Computed values

CdI2 (R-3m, no. 166); PET-OMat-S (machine-learned potential) (remark: doubtful: it includes the strain energy of another functional's geometry); enthalpy of formation: -0.70 eV atom⁻¹ [experiment: CdI2 (hexagonal): formation enthalpy -203.3 kJ/mol (298 K)]
ZrSi6C4Ge3 (R3m); PET-OMAD-S (machine-learned potential); enthalpy of formation: 0.06 eV atom⁻¹
GaInAsP (Pmm2, no. 25); DFT (PBE); enthalpy of formation: -0.28 eV atom⁻¹
AlLiBr4 (P-4m2, no. 115); PBE+D3; calculated direct gap Eg,dir: 0.545 eV
In4Se3S (R3m, no. 160), at 2 GPa; PBE+D3(BJ); unit cell dimension a: 3.966 Å; c-axis lattice parameter: 47.48 Å; crystallographic density Dx: 5.609 g cm⁻³; mean nearest-neighbour distance: 2.611 Å; shortest In–neighbor distance in the first coordination shell: 2.545 Å; longest In bond length in the first coordination shell: 2.765 Å
Mn2GaAl (Pmmm), spins alternating (100) planes; r2SCAN meta-GGA; net magnetic moment μ: 0.00 μB/atom
NiCu5Ti4 (P4/mmm, no. 123); DFT-LDA (remark: doubtful: it includes the strain energy of another functional's geometry); enthalpy of formation: 0.02 eV atom⁻¹
GeS, two-dimensional (2D) nanosheet, +1.2% biaxial strain in its plane; WC; ionization potential: 4.90 eV